Calculated properties

Within DFT (r2SCAN), NiPdB in Fdd2 is found to have a principal component of the electric field gradient at the nickel site of 1.64 ×10²¹ V/m², a (V$_{xx}$ − V$_{yy}$)/V$_{zz}$ at the Ni site of 0.65, a size of the Ni NMR quadrupolar coupling C$_{Q}$ of 6.42 MHz, a highest NQR transition frequency for Ni of 3.43 MHz, a principal component of the electric field gradient at the palladium site of -3.59 ×10²¹ V/m² and a (V$_{xx}$ − V$_{yy}$)/V$_{zz}$ at the Pd site of 0.67.
C$_{16}$H$_{13}$NO$_{3}$ in P2$_{1}$, monoclinic was studied in r2SCAN+rVV10, where its principal component of the electric field gradient at the nitrogen site equals -9.22 ×10²¹ V/m², its (V$_{xx}$ − V$_{yy}$)/V$_{zz}$ at the N site equals 0.31, its size of the N NMR quadrupolar coupling C$_{Q}$ equals 4.56 MHz and its highest NQR transition frequency for N equals 3.78 MHz.
Within DFT (r2SCAN), Y$_{4}$PtSe$_{2}$S in P2/m, monoclinic is found to have a principal component of the electric field gradient at the sulfur site of -1.44 ×10²¹ V/m², a (V$_{xx}$ − V$_{yy}$)/V$_{zz}$ at the S site of 0.75, a size of the S NMR quadrupolar coupling C$_{Q}$ of 2.42 MHz and a highest NQR transition frequency for S of 1.32 MHz.
Within DFT (r2SCAN), Zr3CoSi3 in C2/m is found to have a principal component of the electric field gradient at the cobalt site of 4.98 ×10²¹ V/m², a (V$_{xx}$ − V$_{yy}$)/V$_{zz}$ at the Co site of 0.32, a size of the Co NMR quadrupolar coupling C$_{Q}$ of 50.6 MHz and a highest NQR transition frequency for Co of 10.7 MHz.
Within r2SCAN+U, KMnCrF$_{6}$ in P$\bar{3}$1c, trigonal is found to have a principal component of the electric field gradient at the potassium site of -1.27 ×10²¹ V/m², a (V$_{xx}$ − V$_{yy}$)/V$_{zz}$ at the K site of 0.00, a size of the K NMR quadrupolar coupling C$_{Q}$ of 1.85 MHz, a highest NQR transition frequency for K of 0.926 MHz, a principal component of the electric field gradient at the manganese site of 2.83 ×10²¹ V/m² and a (V$_{xx}$ − V$_{yy}$)/V$_{zz}$ at the Mn site of 0.00.
KNi$_{2}$P$_{2}$ in C2/m, monoclinic was studied in DFT (r2SCAN), where its principal component of the electric field gradient at the potassium site equals 1.89 ×10²¹ V/m², its (V$_{xx}$ − V$_{yy}$)/V$_{zz}$ at the K site equals 0.53, its size of the K NMR quadrupolar coupling C$_{Q}$ equals 2.76 MHz, its highest NQR transition frequency for K equals 1.44 MHz, its principal component of the electric field gradient at the nickel site equals 3.04 ×10²¹ V/m² and its (V$_{xx}$ − V$_{yy}$)/V$_{zz}$ at the Ni site equals 0.99.
Within DFT (r2SCAN), Ca$_{2}$YNbO$_{6}$ in P2$_{1}$/c, monoclinic is found to have a principal component of the electric field gradient at the calcium site of -2.73 ×10²¹ V/m², a (V$_{xx}$ − V$_{yy}$)/V$_{zz}$ at the Ca site of 0.58, a size of the Ca NMR quadrupolar coupling C$_{Q}$ of 2.69 MHz, a highest NQR transition frequency for Ca of 0.557 MHz, a principal component of the electric field gradient at the yttrium site of 3.35 ×10²¹ V/m² and a (V$_{xx}$ − V$_{yy}$)/V$_{zz}$ at the Y site of 0.68.
Within DFT (r2SCAN), LaRu2AsN in Cmcm is found to have a principal component of the electric field gradient at the lanthanum site of -2.12 ×10²¹ V/m², a (V$_{xx}$ − V$_{yy}$)/V$_{zz}$ at the La site of 0.32, a size of the La NMR quadrupolar coupling C$_{Q}$ of 10.5 MHz, a highest NQR transition frequency for La of 2.24 MHz, a principal component of the electric field gradient at the ruthenium site of 3.36 ×10²¹ V/m² and a (V$_{xx}$ − V$_{yy}$)/V$_{zz}$ at the Ru site of 0.16.
Within r2SCAN+rVV10, C12H9I2N3Pb in Cc is found to have a principal component of the electric field gradient at the lead site of 11.4 ×10²¹ V/m² and a (V$_{xx}$ − V$_{yy}$)/V$_{zz}$ at the Pb site of 0.55.
LaMgCuSn$_{2}$ in I$\bar{4}$m2, tetragonal was studied in DFT (r2SCAN), where its principal component of the electric field gradient at the lanthanum site equals 4.58 ×10²¹ V/m², its (V$_{xx}$ − V$_{yy}$)/V$_{zz}$ at the La site equals 0.00, its size of the La NMR quadrupolar coupling C$_{Q}$ equals 22.8 MHz, its highest NQR transition frequency for La equals 4.89 MHz, its principal component of the electric field gradient at the magnesium site equals -0.71 ×10²¹ V/m² and its (V$_{xx}$ − V$_{yy}$)/V$_{zz}$ at the Mg site equals 0.00.
Within DFT (r2SCAN), Au$_{8}$Ga$_{2}$Ge in C2/m, monoclinic is found to have a principal component of the electric field gradient at the gallium site of 2.42 ×10²¹ V/m², a (V$_{xx}$ − V$_{yy}$)/V$_{zz}$ at the Ga site of 0.81, a size of the Ga NMR quadrupolar coupling C$_{Q}$ of 10.0 MHz, a highest NQR transition frequency for Ga of 5.53 MHz, a principal component of the electric field gradient at the germanium site of -8.31 ×10²¹ V/m² and a (V$_{xx}$ − V$_{yy}$)/V$_{zz}$ at the Ge site of 0.06.
La$_{12}$ScAl$_{3}$ in P4/mmm, tetragonal was studied in DFT (r2SCAN), where its principal component of the electric field gradient at the scandium site equals -0.74 ×10²¹ V/m², its (V$_{xx}$ − V$_{yy}$)/V$_{zz}$ at the Sc site equals 0.00, its size of the Sc NMR quadrupolar coupling C$_{Q}$ equals 3.95 MHz and its highest NQR transition frequency for Sc equals 0.847 MHz.
Within r2SCAN+rVV10, KRhP in P4/nmm, tetragonal is found to have a principal component of the electric field gradient at the phosphorus site of -3.13 ×10²¹ V/m² and a (V$_{xx}$ − V$_{yy}$)/V$_{zz}$ at the P site of 0.00.
IrCu$_{2}$Zn$_{8}$ in Immm, orthorhombic was studied in DFT (r2SCAN), where its principal component of the electric field gradient at the copper site equals -1.57 ×10²¹ V/m², its (V$_{xx}$ − V$_{yy}$)/V$_{zz}$ at the Cu site equals 0.30, its size of the Cu NMR quadrupolar coupling C$_{Q}$ equals 8.35 MHz and its highest NQR transition frequency for Cu equals 4.24 MHz.
Ca2Mg3In2 in C2/m was studied in DFT (r2SCAN), where its principal component of the electric field gradient at the calcium site equals -0.80 ×10²¹ V/m², its (V$_{xx}$ − V$_{yy}$)/V$_{zz}$ at the Ca site equals 0.16, its size of the Ca NMR quadrupolar coupling C$_{Q}$ equals 0.792 MHz, its highest NQR transition frequency for Ca equals 0.169 MHz, its principal component of the electric field gradient at the indium site equals 10.8 ×10²¹ V/m² and its (V$_{xx}$ − V$_{yy}$)/V$_{zz}$ at the In site equals 0.26.
Within r2SCAN+rVV10, NaNpI$_{4}$ in C2/m, monoclinic is found to have a principal component of the electric field gradient at the sodium site of 0.41 ×10²¹ V/m², a (V$_{xx}$ − V$_{yy}$)/V$_{zz}$ at the Na site of 0.14, a size of the Na NMR quadrupolar coupling C$_{Q}$ of 1.04 MHz and a highest NQR transition frequency for Na of 0.522 MHz.
Within DFT (r2SCAN), MnSn$_{3}$ in P$\bar{1}$, triclinic is found to have a principal component of the electric field gradient at the manganese site of -0.97 ×10²¹ V/m², a (V$_{xx}$ − V$_{yy}$)/V$_{zz}$ at the Mn site of 0.56, a size of the Mn NMR quadrupolar coupling C$_{Q}$ of 7.76 MHz and a highest NQR transition frequency for Mn of 2.21 MHz.
C$_{7}$H$_{4}$Ag$_{3}$O$_{5}$P in P2$_{1}$/c, monoclinic was studied in r2SCAN+rVV10, where its principal component of the electric field gradient at the phosphorus site equals -1.45 ×10²¹ V/m² and its (V$_{xx}$ − V$_{yy}$)/V$_{zz}$ at the P site equals 0.61.
Within r2SCAN+U, Cu$_{2}$TiF$_{8}$ in C2/m, monoclinic is found to have a principal component of the electric field gradient at the copper site of 24.7 ×10²¹ V/m², a (V$_{xx}$ − V$_{yy}$)/V$_{zz}$ at the Cu site of 0.49, a size of the Cu NMR quadrupolar coupling C$_{Q}$ of 131 MHz, a highest NQR transition frequency for Cu of 68.2 MHz, a principal component of the electric field gradient at the titanium site of 3.03 ×10²¹ V/m² and a (V$_{xx}$ − V$_{yy}$)/V$_{zz}$ at the Ti site of 0.27.
SrGe7N10 in Pc was studied in DFT (r2SCAN), where its principal component of the electric field gradient at the strontium site equals -6.35 ×10²¹ V/m², its (V$_{xx}$ − V$_{yy}$)/V$_{zz}$ at the Sr site equals 0.50, its size of the Sr NMR quadrupolar coupling C$_{Q}$ equals 46.8 MHz and its highest NQR transition frequency for Sr equals 7.64 MHz.
Within DFT (r2SCAN), MgNi$_{2}$Zn in P4/mmm, tetragonal is found to have a principal component of the electric field gradient at the magnesium site of -0.61 ×10²¹ V/m², a (V$_{xx}$ − V$_{yy}$)/V$_{zz}$ at the Mg site of 0.00, a size of the Mg NMR quadrupolar coupling C$_{Q}$ of 2.96 MHz, a highest NQR transition frequency for Mg of 0.888 MHz, a principal component of the electric field gradient at the nickel site of 1.94 ×10²¹ V/m² and a (V$_{xx}$ − V$_{yy}$)/V$_{zz}$ at the Ni site of 0.67.
Ca$_{2}$Co$_{17}$ in R$\bar{3}$m, rhombohedral was studied in DFT (r2SCAN), where its principal component of the electric field gradient at the calcium site equals 1.58 ×10²¹ V/m², its (V$_{xx}$ − V$_{yy}$)/V$_{zz}$ at the Ca site equals 0.00, its size of the Ca NMR quadrupolar coupling C$_{Q}$ equals 1.56 MHz and its highest NQR transition frequency for Ca equals 0.333 MHz.
K$_{2}$MgSnS$_{4}$ in I$\bar{4}$, tetragonal was studied in r2SCAN+rVV10, where its principal component of the electric field gradient at the sulfur site equals 13.3 ×10²¹ V/m², its (V$_{xx}$ − V$_{yy}$)/V$_{zz}$ at the S site equals 0.06, its size of the S NMR quadrupolar coupling C$_{Q}$ equals 22.3 MHz and its highest NQR transition frequency for S equals 11.2 MHz.
Within DFT (r2SCAN), Ni12GeB5 in Immm is found to have a principal component of the electric field gradient at the germanium site of -4.73 ×10²¹ V/m², a (V$_{xx}$ − V$_{yy}$)/V$_{zz}$ at the Ge site of 0.77, a size of the Ge NMR quadrupolar coupling C$_{Q}$ of 22.4 MHz and a highest NQR transition frequency for Ge of 3.55 MHz.
Ca2ScO3 in Immm was studied in DFT (r2SCAN), where its principal component of the electric field gradient at the calcium site equals 1.12 ×10²¹ V/m², its (V$_{xx}$ − V$_{yy}$)/V$_{zz}$ at the Ca site equals 0.66, its size of the Ca NMR quadrupolar coupling C$_{Q}$ equals 1.10 MHz, its highest NQR transition frequency for Ca equals 0.225 MHz, its principal component of the electric field gradient at the scandium site equals 2.72 ×10²¹ V/m² and its (V$_{xx}$ − V$_{yy}$)/V$_{zz}$ at the Sc site equals 0.33.
Co$_{2}$NiAl$_{9}$ in Immm, orthorhombic was studied in DFT (r2SCAN), where its principal component of the electric field gradient at the nickel site equals -1.60 ×10²¹ V/m², its (V$_{xx}$ − V$_{yy}$)/V$_{zz}$ at the Ni site equals 0.52, its size of the Ni NMR quadrupolar coupling C$_{Q}$ equals 6.27 MHz and its highest NQR transition frequency for Ni equals 3.27 MHz.
ErPd2Si in Pnma was studied in DFT (r2SCAN), where its principal component of the electric field gradient at the palladium site equals -6.15 ×10²¹ V/m², its (V$_{xx}$ − V$_{yy}$)/V$_{zz}$ at the Pd site equals 0.63, its size of the Pd NMR quadrupolar coupling C$_{Q}$ equals 98.2 MHz, its highest NQR transition frequency for Pd equals 27.6 MHz, its principal component of the electric field gradient at the silicon site equals 1.90 ×10²¹ V/m² and its (V$_{xx}$ − V$_{yy}$)/V$_{zz}$ at the Si site equals 0.66.
K$_{3}$Mo$_{2}$O$_{7}$Br in P6$_{3}$/mmc, hexagonal was studied in DFT (r2SCAN), where its principal component of the electric field gradient at the molybdenum site equals -0.069 ×10²¹ V/m², its (V$_{xx}$ − V$_{yy}$)/V$_{zz}$ at the Mo site equals 0.00, its size of the Mo NMR quadrupolar coupling C$_{Q}$ equals 0.037 MHz, its highest NQR transition frequency for Mo equals 0.011 MHz, its principal component of the electric field gradient at the bromine site equals 0.65 ×10²¹ V/m² and its (V$_{xx}$ − V$_{yy}$)/V$_{zz}$ at the Br site equals 0.00.
Within r2SCAN+rVV10, KRuBr$_{5}$ in P$\bar{1}$, triclinic is found to have a principal component of the electric field gradient at the potassium site of 0.74 ×10²¹ V/m², a (V$_{xx}$ − V$_{yy}$)/V$_{zz}$ at the K site of 0.21, a size of the K NMR quadrupolar coupling C$_{Q}$ of 1.08 MHz and a highest NQR transition frequency for K of 0.544 MHz.
HgZn$_{2}$In$_{2}$I$_{6}$ in P$\bar{1}$, triclinic was studied in r2SCAN+rVV10, where its principal component of the electric field gradient at the zinc site equals -4.00 ×10²¹ V/m², its (V$_{xx}$ − V$_{yy}$)/V$_{zz}$ at the Zn site equals 0.75, its size of the Zn NMR quadrupolar coupling C$_{Q}$ equals 11.8 MHz, its highest NQR transition frequency for Zn equals 3.26 MHz, its principal component of the electric field gradient at the indium site equals -5.28 ×10²¹ V/m² and its (V$_{xx}$ − V$_{yy}$)/V$_{zz}$ at the In site equals 0.74.
Within DFT (r2SCAN), Zr6CuAl in I4/mmm is found to have a principal component of the electric field gradient at the copper site of -0.46 ×10²¹ V/m², a (V$_{xx}$ − V$_{yy}$)/V$_{zz}$ at the Cu site of 0.00, a size of the Cu NMR quadrupolar coupling C$_{Q}$ of 2.45 MHz, a highest NQR transition frequency for Cu of 1.23 MHz, a principal component of the electric field gradient at the aluminum site of -1.00 ×10²¹ V/m² and a (V$_{xx}$ − V$_{yy}$)/V$_{zz}$ at the Al site of 0.00.
Rb$_{4}$ScNp$_{3}$Te$_{8}$ in R$\bar{3}$m, rhombohedral was studied in r2SCAN+rVV10, where its principal component of the electric field gradient at the scandium site equals -0.149 ×10²¹ V/m², its (V$_{xx}$ − V$_{yy}$)/V$_{zz}$ at the Sc site equals 0.00, its size of the Sc NMR quadrupolar coupling C$_{Q}$ equals 0.792 MHz and its highest NQR transition frequency for Sc equals 0.170 MHz.